V2CaBa2Si4O14 in P1 by r2SCAN+U → 5p orbital population per Ba atom (occupied states) 5.9, centroid of the occupied Ba 5p PDOS (E_VBM = 0) -12.68 eV, 3d orbital population per V atom (occupied states) 3.2, centroid of the occupied V 3d PDOS (E_VBM = 0) -2.29 eV, 3p orbital population per Si atom (occupied states) 0.9, centroid of the occupied Si 3p PDOS (E_VBM = 0) -6.83 eV